tungsten (110) (clean starting surface, added fluorine coverage 7.1 nm⁻²), recoil ejection of WF from the surface, WF kicked as a unit along the outward surface normal, shared ligands included, bound by 10 W-W, 1 W-F and 1 F-W bonds, W 1.55 Å below the topmost atom, 0.85 nm² supercell, T = 0 K, one 11.99 eV recoil trajectory
functional: r²SCAN molecular dynamics
normal kinetic energy of WF at 180.44 fs: 0.83 eV
normal kinetic energy of WF at 249.09 fs: 0.36 eV